DFT results

Task: estimate the r2SCAN+rVV10 result for Sc4BiSb3 in I4/mmm.
Answer: Sc-3d N(E$_{F}$) per eV per Sc atom 0.21, Bi-6s N(E$_{F}$) per eV per Bi atom 0.001, Bi-6p N(E$_{F}$) per eV per Bi atom 0.095, Sb-5s N(E$_{F}$) per eV per Sb atom 0.001 and Sb-5p N(E$_{F}$) per eV per Sb atom 0.083

Q: What does DFT-r2SCAN give for La2PdPt3P4 in P-4m2?
A: The main component V$_{zz}$ of the EFG tensor at La is -3.20 ×10²¹ V/m², the asymmetry parameter of the electric field gradient at La is 0.45, the La quadrupolar coupling constant C$_{Q}$ (absolute value) is 16.0 MHz and the maximum lanthanum nuclear quadrupole resonance (NQR) frequency is 3.35 MHz.

Task: estimate the DFT-r2SCAN result for Ge$_{2}$HfNb$_{2}$ in #127.
Answer: absorptive part of the interband relative permittivity at 0.5 eV 50, absorptive part of the interband relative permittivity at 0.75 eV 50, absorptive part of the interband relative permittivity at 1 eV 41, absorptive part of the interband relative permittivity at 1.25 eV 36, absorptive part of the interband relative permittivity at 1.5 eV 27 and absorptive part of the interband relative permittivity at 2 eV 22

Task: estimate the r2SCAN+U+rVV10 result for Cl$_{6}$KMo in #8.
Answer: Mo quadrupolar coupling constant C$_{Q}$ (absolute value) 5.79 MHz and maximum molybdenum nuclear quadrupole resonance (NQR) frequency 1.74 MHz

Q: What does DFT-HSE06 give for Ba$_{3}$CuO$_{9}$Sb$_{2}$ in #12?
A: The maximum absolute site-projected moment within Cu spheres is 0.79 μB.

Q: What does DFT-r2SCAN give for Ge$_{3}$PPd$_{4}$Sr$_{2}$ in #115?
A: The plasma frequency ω$_{p}$ is 4.46 eV, the Fermi velocity v$_{F}$ (rms) is 6.00 ×10⁵ m/s, the ρλ is 15.4 ×10⁻¹⁶ Ω m², the minimum plasma frequency is 2.58 eV, the Drude plasma energy (maximum over directions) is 5.15 eV and the ρλ product along the best axis is 11.3 ×10⁻¹⁶ Ω m².

Q: What does DFT-r2SCAN give for VRh3Zn2 in Cmmm?
A: The heat of formation is -0.53 eV atom⁻¹.

Task: estimate the r2SCAN+rVV10 result for SbSc$_{2}$Y in #63.
Answer: 4d-projected electron count per Y site in the occupied bands 2.2, occupied Y 4d band center relative to the Fermi level -1.45 eV, 3d-projected electron count per Sc site in the occupied bands 1.8, occupied Sc 3d band center relative to the Fermi level -1.33 eV, 5s-projected electron count per Sb site in the occupied bands 1.5 and occupied Sb 5s band center relative to the Fermi level -10.19 eV

Task: estimate the r2SCAN+U+rVV10 result for CoMn$_{2}$O$_{6}$ in #64.
Answer: onset of opposite-spin states below the top of the valence band 0.11 eV and fully spin-polarised energy range at the bottom of the conduction band 0.19 eV

Q: What does DFT-r2SCAN give for AlPdRhZn in #99?
A: The main component V$_{zz}$ of the EFG tensor at Rh is 0.95 ×10²¹ V/m², the asymmetry parameter of the electric field gradient at Rh is 0.00, the main component V$_{zz}$ of the EFG tensor at Pd is -2.51 ×10²¹ V/m², the asymmetry parameter of the electric field gradient at Pd is 0.00, the Pd quadrupolar coupling constant C$_{Q}$ (absolute value) is 40.0 MHz and the maximum palladium nuclear quadrupole resonance (NQR) frequency is 12.0 MHz.

Task: estimate the r2SCAN+rVV10 result for BaCaCdP$_{2}$ in #36.
Answer: distance to the convex hull 0.0 meV atom⁻¹, cohesive energy 3.71 eV atom⁻¹ and mass density 4.45 g cm⁻³

Task: estimate the r2SCAN + spin-orbit coupling result for Au$_{2}$PbS$_{4}$ in #88.
Answer: r2SCAN+SOC band gap 0.27 eV

Task: estimate the r2SCAN+rVV10 result for Cl$_{4}$In$_{2}$Pb in #55.
Answer: heat of formation -1.15 eV atom⁻¹

Q: What does r2SCAN+rVV10 give for C$_{8}$H$_{24}$F$_{6}$N$_{2}$Tc in #148?
A: The distance to the convex hull is 89 meV atom⁻¹, the cohesive energy is 4.04 eV atom⁻¹ and the mass density is 1.71 g cm⁻³.

Task: estimate the DFT-r2SCAN result for F$_{4}$MoNa$_{2}$O$_{2}$ in #14.
Answer: second-order elastic constant C$_{11}$ 47.9 GPa, second-order elastic constant C$_{12}$ 23.8 GPa, second-order elastic constant C$_{13}$ 9.3 GPa, second-order elastic constant C$_{22}$ 55.2 GPa, second-order elastic constant C$_{23}$ 11.8 GPa and second-order elastic constant C$_{33}$ 54.6 GPa

Task: estimate the r2SCAN+rVV10 result for Rb2VSeS2 in C2/m.
Answer: 4p-projected electron count per Rb site in the occupied bands 6.0, rubidium 4p band centre (filled states only, valence band top at zero) -11.12 eV, 3d-projected electron count per V site in the occupied bands 3.8, vanadium 3d band centre (filled states only, valence band top at zero) -2.55 eV, 4p-projected electron count per Se site in the occupied bands 4.9 and selenium 4p band centre (filled states only, valence band top at zero) -2.13 eV

Task: estimate the DFT-r2SCAN result for P$_{4}$Rh$_{6}$Zn in #187.
Answer: shear modulus 66.8 GPa, elastic modulus 182 GPa, lateral contraction ratio ν 0.36, mass density 8.97 g cm⁻³, hydrostatic bulk modulus 220 GPa and universal elastic anisotropy (A$_{U}$) 0.17

Task: estimate the DFT-r2SCAN result for Ti3Co4Ge2Si2 in Immm.
Answer: second-order elastic constant C$_{44}$ 98.8 GPa, second-order elastic constant C$_{55}$ 96.1 GPa and second-order elastic constant C$_{66}$ 126 GPa

Task: estimate the DFT-r2SCAN result for olivine lithium magnesium orthophosphate.
Answer: second-order elastic constant C$_{44}$ 53.5 GPa, second-order elastic constant C$_{55}$ 68.2 GPa and second-order elastic constant C$_{66}$ 67.5 GPa

Task: estimate the r2SCAN + spin-orbit coupling result for K$_{4}$SiO$_{4}$ (tetrapotassium orthosilicate) in #14.
Answer: r2SCAN+SOC band gap 3.67 eV

Q: What does r2SCAN shifted to the HSE06 gap give for Lu2Ti2O7 in C2/m?
A: The 589 nm refractive index for polarization 27° off the c-axis is 1.97, the real part of the refractive index for E ∥ b at 589 nm is 1.98 and the real part of the refractive index at 589 nm with the electric field 16° off the a axis is 2.00.

Q: What does r2SCAN+U give for ZnCoCm$_{2}$O$_{6}$ in #148?
A: The ΔE to next VB (same spin) is 0.00 eV.

Q: What does DFT-r2SCAN give for Al$_{3}$CuLa$_{2}$Pd$_{4}$ in #115?
A: The V/N is 19.4 Å³/atom.

Q: What does DFT-r2SCAN give for Ir$_{3}$LaO$_{12}$Ra$_{4}$ in #12?
A: The 2p-projected electron count per O site in the occupied bands is 5.0 and the oxygen 2p band centre (filled states only, valence band top at zero) is -3.66 eV.